With DFT-r2SCAN, we obtain for an O atom (bonded to 2 In and 1 Ga; 3.42 Å from the defect) at an O vacancy holding two H (charge 0; as two H on metals; the missing O was bonded to 1 In and 2 Ga; nearest metals Ga at 2.0 Å, Ga at 2.0 Å, In at 2.4 Å, Zn at 2.9 Å and Zn at 3.0 Å) in amorphous InGaZnO4 (remark: such values missed their lab check; a learned potential made the glass) a ¹⁷O C_Q of 3.84 MHz and a quadrupolar asymmetry parameter ηQ of 0.59.